First-principles data

With r2SCAN on r2SCAN+rVV10 geometries, we obtain for a surface Mo atom (bonded to 2 O and 10 Mo, and to C of the adsorbate; 1.1 Å below the adsorbate-free surface's top heavy atom) beside reacted ZnEt2 (split into C2H5Zn (on Mo) and C2H5 (on Mo)) on Mo(110) surface with a 1/2 ML (2×1) oxygen overlayer in threefold sites (surface concentration Γ = 0.89 nm⁻²) (remark: other products may be lower) a Bader charge on Mo in the ground state of 0.73 e and a q$_{Bader}$(Mo) with the core hole (hole charge included) of 0.27 e.